DFT results

Within GGA-PBEsol, GdZnAsO (100) (P4/nmm) (3.9 Å film) is found to have a CBM depth below vacuum of 3.7 eV.
Within PET-MAD-S 1.6 (machine-learned potential), MgY3Pd2CuAl2 (Amm2) is found to have a VRH shear modulus G of 31.74 GPa, a VRH Young's modulus of 83.22 GPa, a Poisson's ratio νH in the Hill approximation of 0.311, a vL (polycrystal) of 4.532 km s⁻¹, a polycrystalline transverse sound velocity of 2.374 km s⁻¹ and a Debye temperature derived from elastic moduli of 289.5 K.
Within r²SCAN, AgBS2 (P21) is found to have a K0 of 35 GPa.
Within GGA-PBEsol, LiAg3Bi4Zr2O8Se4 (C222) is found to have an average electron effective mass of 0.22 m₀.
Within SevenNet-0 (machine-learned potential), neutral antisite iridium on the titanium sublattice (Ir_Ti) in Ti2Ir6B (P4/mmm) (36-atom cell, from the pure elements) is found to have an E_form of 3.0 eV.
Tin incorporated on the aluminum sublattice (Sn_Al) (site 4 of 5) in InAl5As4Sb2 (P3m1) (1 in 20) was studied in GGA-PBEsol (remark: doubtful: the moment doesn't fit the electron count, so bands are partly filled on this k-mesh), where its net spin magnetic moment per cell equals 0.823 Bohr magnetons and its highest spin magnetic moment among all atomic sites equals 0.097 Bohr magnetons.
Within HSE, the (11-20) surface of Mg8Ag6Sn (R-3) (8.0 Å film) (remark: doubtful: it includes the strain energy of another functional's geometry) is found to have a surface energy σ of 0.7 J/m².
Within GGA-PBEsol, neutral antisite rhodium on the molybdenum sublattice (Rh_Mo) in WMoRh2 (Pmm2) (32-atom cell) is found to have a density of states N(E) averaged over approximately EF ± 0.4 eV of 0.715 states/eV per atom.
Fluorine incorporated on the oxygen sublattice (F_O) (site 3 of 8) in Y2TaNbO8 (P1) (1 in 24) was studied in HSE, where its calculated largest Eg near the Fermi energy equals 4.709 eV and its calculated energy gap between occupied and unoccupied states equals 0.000 eV.
GaAl2As3 (P3m1) was studied in HSE06@PBE, where its calculated Eg equals 1.9 eV.
Ti3SiO8 (Pm) was studied in HSE, where its calculated largest Eg near the Fermi energy equals 4.266 eV and its calculated energy gap between occupied and unoccupied states equals 4.266 eV.
Within r²SCAN, TiV4Mo3 (P4/mmm) is found to have a lattice parameter a of 4.331 angstrom and a unit-cell edge length c of 6.158 angstrom.
Within SOGGA, a (100)-cut slab of Rb2MgHF3 (about 10 Å thick ({100} on the underlying tetragonal axes)) is found to have a calculated Eg of 3.7 eV.
Arsenic incorporated on the selenium sublattice (As_Se) in TaW3S6Se2 (Pmm2) (1 in 4) was studied in r²SCAN+D3(BJ), where its density of states N(E) averaged over approximately EF ± 0.4 eV equals 0.247 states/eV per atom.
Within GGA-PBEsol, Hf5CN4 (100) (C2/m) (18.5 Å film) is found to have a density of states N(E) averaged over approximately EF ± 0.2 eV of 0.285 states/eV per atom.
Gold incorporated on the zirconium sublattice (Au_Zr) in zirconium monosulfide (P4/nmm) (1 in 16) was studied in GGA-PBEsol, where its ΔE_sub equals 2.6 eV.
PdHg (001) (P2_13) (13.0 Å film) was studied in PET-MAD-S 1.6 (machine-learned potential), where its surface energy σ equals 0.7 J/m².
Within r²SCAN, germanium incorporated on the bismuth sublattice (Ge_Bi) in Ba2LuBiO6 (R-3) (1 in 4) is found to have a net spin magnetic moment per cell of 1 Bohr magnetons and a highest spin magnetic moment among all atomic sites of 0.119 Bohr magnetons.
Sr substituting for Cs (5-fold site) in Cs3MnO3 (P1) (1 in 12) was studied in HISS, where its calculated largest Eg near the Fermi energy equals 2.429 eV, its calculated energy gap between occupied and unoccupied states equals 1.104 eV, its net spin magnetic moment per cell equals 1 Bohr magnetons and its highest spin magnetic moment among all atomic sites equals 3.376 Bohr magnetons.
NiAgCu4Al2 (R3m) was studied in r²SCAN, where its E_f equals -0.1 eV atom⁻¹.
A (11-20)-cut slab of Hf4InC2Sb (about 8 Å thick (on the ordered crystal's own axes)) was studied in N12, where its density of states N(E) averaged over approximately EF ± 0.2 eV equals 0.541 states/eV per atom.
Ge substituting for Al in TiMo5Al2 (P-4m2) (1 in 8) was studied in r²SCAN, where its density of states N(E) averaged over approximately EF ± 0.4 eV equals 0.548 states/eV per atom.
Within r²SCAN+D3(BJ), the (11-20) surface of BaIrSbO6 (P312) (5.3 Å film) is found to have a highest spin magnetic moment among all atomic sites of 0.000 Bohr magnetons.
CoTeO3 (Pnma) was studied in HSE (remark: not the ground state), where its calculated Eg equals 3.7 eV.